Computed values

formula; system; theory; remark; result
Cl-terminated Si(111); "reaction P(SiH3)3(g) + Cl* → P(SiH3)2* + SiH3Cl(g) (exchange with a surface group; the two bonds swap partners) at a surface Si atom, 1.15 nm² supercell"; rev-vdW-DF2//r2SCAN+rVV10; not checked against measurements; "reaction barrier with respect to the adsorbed initial state 2.78 eV; saddle-point energy relative to the reactant asymptote 2.41 eV; Ea,rev (from adsorbed products) 2.18 eV; overall barrier Eb (biggest climb from any state to a downstream state, up to and including desorption) 2.78 eV"
α-quartz SiO₂(0001) at a coverage of 9.7 F nm⁻²; etch step (*O)2SiF2 + HCl(g) → (*O)SiClF2 + *OH (HCl breaking the Si-O back bond), 1.44 nm² surface cell; HSE06-D3(BJ)//r2SCAN+rVV10 with a CCSD(T) cluster correction; r2SCAN+rVV10 missed its lab check on barriers; "activation energy Ea with respect to the adsorbed reactant state 1.72 eV; saddle-point energy relative to the separated-reactant asymptote 1.54 eV; reverse barrier height 0.83 eV; effective barrier (largest energy rise from an earlier to a later state along the pathway) 1.72 eV"
Ge-terminated Si(001)-(2×1), clean apart from the reaction site, with Ge as the top atomic layer; "reaction GeH3* → GeH2* + H* (decomposition of an adsorbed fragment; the group's H moves to a surface Ge atom that is three or more bonds from its site, and its Ge atom bonds to a surface Ge atom that is two bonds from its site) at the two atoms of one dimer (Ge-GeH3 and Ge-H), 2.36 nm² surface cell"; rev-vdW-DF2//r2SCAN+rVV10; "r2SCAN+rVV10 missed its lab check on barriers; a state with two lone dangling bonds may have a lower, spin-polarized form"; "activation barrier 1.04 eV; activation energy of the reverse reaction 0.79 eV"